Calculated properties

When YCu9Ga2 (space group I41/amd) is calculated with DFT (r2SCAN), the Fermi-level density of states is 0.45 per eV per atom.
When CaRh6Si3As (space group P-6m2) is calculated with DFT (r2SCAN), the Fermi-level density of states is 0.33 per eV per atom.
We ran DFT (r2SCAN) on NbRuGe (space group Pnma) and found that its Fermi-level density of states is 0.73 per eV per atom.
When AgCuZr2 (space group No. 99) is calculated with DFT (r2SCAN), the Fermi-level density of states is 0.56 per eV per atom.
We ran DFT (r2SCAN) on Cr2CeB6 (space group No. 71) and found that its Fermi-level density of states is 0.32 per eV per atom.
When Zn2YbLa (space group No. 225) is calculated with DFT (r2SCAN), the Fermi-level density of states is 0.83 per eV per atom.
When Ag6Mg5 (space group No. 71) is calculated with DFT (r2SCAN), the Fermi-level density of states is 0.33 per eV per atom.
When Ba3Mg2PuO9 (space group P-3m1) is calculated with DFT (r2SCAN), the Fermi-level density of states is 0.15 per eV per atom.
We ran DFT (r2SCAN) on Pt6BaSi4 (space group No. 1) and found that its Fermi-level density of states is 0.33 per eV per atom.
We ran r2SCAN+rVV10 on Y3ZrBi5 (space group P63/mcm) and found that its Fermi-level density of states is 0.38 per eV per atom.
We ran DFT (r2SCAN) on AgMgLaGe2 (space group No. 119) and found that its Fermi-level density of states is 0.57 per eV per atom.
When AuSr (space group No. 11) is calculated with DFT (r2SCAN), the Fermi-level density of states is 0.49 per eV per atom.
We ran DFT (r2SCAN) on NiLaGe2 (space group No. 63) and found that its Fermi-level density of states is 0.45 per eV per atom.
When Ru12Zr2P7 (space group No. 174) is calculated with DFT (r2SCAN), the Fermi-level density of states is 0.13 per eV per atom.
We ran DFT (r2SCAN) on Pd15Sn4Bi (space group P4/mmm) and found that its Fermi-level density of states is 0.18 per eV per atom.
When CuYP2 (space group No. 42) is calculated with DFT (r2SCAN), the Fermi-level density of states is 0.16 per eV per atom.